{"formula": "a-InGaZnO (In:Ga:Zn = 2:2:1)", "case": "O atom (bonded to 3 In and 1 Ga at 1.96 to 2.31 Å), defect-free, melt-quenched sample 1", "xc": "HSE06 on r²SCAN geometries", "remark": "such values missed their lab check; a learned potential made the glass", "C_Q (e²qQ/h) of ¹⁷O [MHz]": -2.23}
{"formula": "a-InGaZnO (In:Ga:Zn = 3:1:2)", "case": "O atom (bonded to 2 In and 2 Zn; 2.98 Å from the defect) at interstitial H (charge -1; as H on metal; nearest metals Zn at 1.6 Å, In at 2.1 Å, Zn at 2.6 Å, Zn at 2.7 Å and Zn at 3.1 Å)", "xc": "DFT-r2SCAN", "remark": "such values missed their lab check; a learned potential made the glass; usually not the lowest form at this charge", "C_Q (e²qQ/h) of ¹⁷O [MHz]": 3.01, "electric field gradient asymmetry parameter": 0.52}
{"formula": "amorphous gallium zinc oxide with an atomic Ga:Zn ratio of 5:1", "case": "O atom (bonded to 2 Ga and 1 Zn; 2.84 Å from the defect) at an O vacancy (charge +2; the missing O was bonded to 3 Ga and 1 Zn; nearest metals Ga at 1.9 Å, Zn at 2.4 Å, Ga at 2.4 Å, Ga at 2.5 Å and Ga at 3.2 Å)", "xc": "HSE06 on r²SCAN geometries", "remark": "such values missed their lab check; a learned potential made the glass", "C_Q (e²qQ/h) of ¹⁷O [MHz]": 5.91}
{"formula": "amorphous In-Ga-Zn oxide (In:Ga:Zn = 1:1:4)", "case": "O atom (bonded to 2 In and 1 Zn; 3.79 Å from the defect) at interstitial H (charge -1; as a hydroxyl; nearest metals Zn at 2.5 Å, Zn at 2.6 Å, In at 2.7 Å, In at 2.8 Å and Zn at 2.9 Å)", "xc": "LAK on r²SCAN geometries", "remark": "such values missed their lab check; a learned potential made the glass; it may ionize in a larger cell; metals trap two of the electrons, and in HSE06 such forms are almost never as stable as charge +1", "C_Q (e²qQ/h) of ¹⁷O [MHz]": 4.66}
{"formula": "amorphous In-Ga oxide (In:Ga = 1:1)", "case": "O atom (bonded to 3 In and 1 Ga; 2.94 Å from the defect) at interstitial H (charge -1; as a hydroxyl; nearest metals Ga at 2.5 Å, In at 2.6 Å, Ga at 2.8 Å, In at 3.2 Å and In at 3.3 Å)", "xc": "DFT-r2SCAN", "remark": "such values missed their lab check; a learned potential made the glass; metals trap two of the electrons, and in HSE06 such forms are almost never as stable as charge +1", "C_Q (e²qQ/h) of ¹⁷O [MHz]": -2.22, "electric field gradient asymmetry parameter": 0.76}
{"formula": "low-density a-InGaZnO4 (ρ = 5.53 g/cm³)", "case": "O atom (bonded to 2 In and 1 Ga; 3.83 Å from the defect) at an O vacancy (charge +2; the missing O was bonded to 2 In, 1 Ga and 1 Zn; nearest metals Ga at 2.0 Å, Zn at 2.0 Å, In at 2.2 Å, In at 2.7 Å and In at 2.8 Å)", "xc": "DFT-r2SCAN", "remark": "such values missed their lab check; a learned potential made the glass", "C_Q (e²qQ/h) of ¹⁷O [MHz]": 4.44, "electric field gradient asymmetry parameter": 0.10}
{"formula": "a-InGaZnO (In:Ga:Zn = 1:3:2)", "case": "O atom (bonded to 2 Ga and 1 Zn; 3.04 Å from the defect) at an O vacancy holding two H (charge 0; as two H on metals; the missing O was bonded to 2 Ga and 1 Zn; nearest metals Ga at 1.7 Å, Zn at 2.0 Å, Ga at 2.0 Å, Ga at 3.1 Å and In at 3.4 Å)", "xc": "DFT-r2SCAN", "remark": "such values missed their lab check; a learned potential made the glass", "C_Q (e²qQ/h) of ¹⁷O [MHz]": 5.66, "electric field gradient asymmetry parameter": 0.53}
{"formula": "amorphous In-Ga-Zn oxide (In:Ga:Zn = 4:2:3)", "case": "O atom (bonded to 1 In and 2 Ga at 1.85 to 2.21 Å), defect-free, quenched sample 2", "xc": "r²SCAN with semicore states", "remark": "such values missed their lab check; a learned potential made the glass", "C_Q (e²qQ/h) of ¹⁷O [MHz]": 4.74}
{"formula": "amorphous Ga2O3", "case": "O atom (bonded to 3 Ga; 3.53 Å from the defect) at an O vacancy (charge +2; the missing O was bonded to 3 Ga; nearest metals Ga at 2.1 Å, Ga at 2.4 Å, Ga at 3.0 Å, Ga at 3.2 Å and Ga at 3.5 Å)", "xc": "LAK on r²SCAN geometries", "remark": "such values missed their lab check; a learned potential made the glass; the structure isn't a minimum in HSE06; includes a lasting rearrangement of the glass", "C_Q (e²qQ/h) of ¹⁷O [MHz]": 6.42}
{"formula": "a-InGaZnO (In:Ga:Zn = 4:1:1)", "case": "O atom (bonded to 2 In and 1 Ga; to 2 In, 1 Ga and 1 Zn without the defect; 3.52 Å from the defect) at interstitial H (charge +1; as a hydroxyl; nearest metals Zn at 2.3 Å, In at 2.6 Å, Ga at 2.7 Å, In at 2.7 Å and In at 2.9 Å)", "xc": "DFT-r2SCAN", "remark": "such values missed their lab check; a learned potential made the glass; includes a lasting rearrangement of the glass", "C_Q (e²qQ/h) of ¹⁷O [MHz]": 4.33, "electric field gradient asymmetry parameter": 0.26}
{"formula": "amorphous indium zinc oxide with an atomic In:Zn ratio of 2:1", "case": "O atom (bonded to 4 In; 2.81 Å from the defect) at interstitial H (charge -1; as H on metal; nearest metals Zn at 1.7 Å, In at 2.0 Å, Zn at 2.7 Å, In at 2.8 Å and In at 3.2 Å)", "xc": "DFT-r2SCAN", "remark": "such values missed their lab check; a learned potential made the glass; usually not the lowest form at this charge", "C_Q (e²qQ/h) of ¹⁷O [MHz]": -2.35, "electric field gradient asymmetry parameter": 0.11}
{"formula": "a-InGaZnO (In:Ga:Zn = 1:1:2)", "case": "O atom (bonded to 4 Zn at 1.86 to 2.18 Å), defect-free, melt-quenched sample 6", "xc": "LAK on r²SCAN geometries", "remark": "such values missed their lab check; a learned potential made the glass", "C_Q (e²qQ/h) of ¹⁷O [MHz]": -1.78}